First-principles data

When AlGaGe₂S₆ (P312) is calculated with BEEF-vdW (remark: doubtful: it includes the strain energy of another functional's geometry), the energy of mixing ΔE_mix (reference states: AlGeS₃ and GaGeS₃, both in space group P3̄1m) is 1.117 meV/atom.